Compound  Space group  Case  Functional  Result
Nb2Pd3  Immm  [010] axis strained by +3%, remaining dimensions unchanged  HSEsol+SOC  density of states within about 0.2 eV of the Fermi level 0.597 states/eV per atom
Cu4As  I4/m  under uniaxial strain of +1.2% in the [110] direction  hybrid DFT (HSE06)  density of states within about 0.2 eV of the Fermi level 0.242 states/eV per atom; energy relative to the unstrained cell 0.449 meV/atom; uniaxial stress, positive in tension 0.826 GPa